DFT results

- bare Mo(110) slab, Cl atom (bonded to 3 Mo of the surface; one of 2 alike) of the adsorbed product of the step WCl4* → WCl3* + Cl* (earlier: WCl5 dissociates at its bond to Cl), coverage 0.89 per nm²: PBEsol ΔSCF on r²SCAN+rVV10 geometries (remark: its lab check passed, but had no case like this; the product may have lower forms) BE(Cl 2p3/2) relative to the Fermi edge with single-line experimental calibration 199.36 eV
- the aqueous conversion of [HfCl(OH)2(H2O)4]⁺ (pentagonal bipyramidal, singlet) to [HfCl(OH)2(H2O)3]⁺ (octahedral, singlet), balanced by liquid water: LC-ωPBE-D3(BJ)/SMD//B3LYP-D4 with no outer waters (remark: not checked against measurements) ΔG⦵ at 25 °C -16.1 kJ mol⁻¹
- tetragonal dititanium nitride (P42/mnm), O at a vacancy trap on the Ti sublattice: PBEsol on rescaled r²SCAN geometries (remark: not checked against measurements) log₁₀(N_vac/N_host) for a trapped O fraction of 0.5 at T = 100 °C -6.1, log₁₀(N_vac/N_host) for a trapped O fraction of 0.5 at T = 400 °C -3.5, log₁₀(N_vac/N_host) for a trapped O fraction of 0.5 at T = 800 °C -2.4
- Al(Me-amd)I2* → AlI2* + Me-amd* on Al/Co-terminated CoAl(110), Me-amd: N,N'-dimethylacetamidinate: RPBE//rev-vdW-DF2 (remark: this method puts whole depositions too far uphill; an adsorbate has partly split; a bond is so stretched that an adsorbate may be little more than its pieces) reaction energy E_rxn, non-interacting separate adsorbates 0.71 eV
- rhombohedral IGZO (R3m), interstitial magnesium (Mg_i), ordered model, charge +2, no free-carrier scattering, 1e20 defects/cm³, 300 K, relaxation-time approximation: PBEsol (partly with r²SCAN force constants) + T-matrix and Boltzmann transport (remark: the same calculation in r2SCAN missed its lab check on dopants that give free carriers; the defect's scattering is probably a little low; the real, disordered material conducts heat much less well) frequency up to which the spectral thermal conductivity integrates to 50% of κ_lat 1.3 THz, Λ_ph at 50% cumulative κ_ph 290 nm
- perfect crystal of CsCl-type IrAl, pulled normal to (111) at 0 K with the lateral lattice held and no shear, in its smallest cell, which allows no slip, tension positive: PBEsol tensile stress at 0% strain 0.0 GPa, tensile stress at 3% strain 11.1 GPa, tensile stress at 6% strain 19.0 GPa, tensile stress at 9% strain 24.6 GPa, tensile stress at 12% strain 28.7 GPa, tensile stress at 15% strain 31.6 GPa
- 4H-SiC (P63mc), W on Si's site, 4H polytype, quasi-cubic (k) Si site, charge +2, no free-carrier scattering, 1e20 defects/cm³: HSE06 (partly with r²SCAN force constants) + T-matrix and Boltzmann transport (remark: the same calculation in r2SCAN missed its lab check on dopants that give free carriers; the defect's scattering is probably a little low; from a small supercell, whose images affect the defect strongly) lattice thermal conductivity perpendicular to the c axis at room temperature 136 W/m-K, κ_L ∥ c at room temperature 119 W/m-K
- beta-Si3N4 (P63/m), B on Si's site next to interstitial H, charge 0, C1 symmetry, local vibrational mode: the 2nd highest of 4, a bend or wag of H across its bond to N: r2SCAN fractional contribution of the defect's hydrogen atom to the kinetic energy of the mode 0.66, fraction of the mode's kinetic energy on one N atom 1.01 Å from the defect H atom 0.20, fractional contribution of the defect's boron atom to the kinetic energy of the mode 0.04, vibration angle of the defect's H atom with respect to the c-axis 88 °